{"formula": "Rb16Li7AgAl8H48", "sg": "C2/m", "xc": "r2SCANh", "net spin moment [μB/atom]": 0.00}
{"formula": "Sn6SiO8", "sg": "P21", "xc": "DFT (r2SCAN)", "net spin moment [μB/atom]": 0.00}
{"formula": "LaYTe3", "sg": "Pnma", "xc": "hybrid DFT (HSE06)", "net spin moment [μB/atom]": 0.00}
{"formula": "BaMg2P2O8", "sg": "P-3", "xc": "DFT (r2SCAN)", "net spin moment [μB/atom]": 0.00}
{"formula": "Cr3Nb3N", "sg": "Fd-3m", "xc": "DFT (r2SCAN)", "net spin moment [μB/atom]": 0.10}
{"formula": "Pd2Al5", "sg": "P63/mmc", "xc": "DFT (r2SCAN)", "net spin moment [μB/atom]": 0.00}
{"formula": "NiLaAsH", "sg": "P4/nmm", "xc": "DFT (r2SCAN)", "net spin moment [μB/atom]": 0.00}
{"formula": "Li2HgSnTe4", "sg": "I-42m", "xc": "r2SCAN+rVV10", "net spin moment [μB/atom]": 0.00}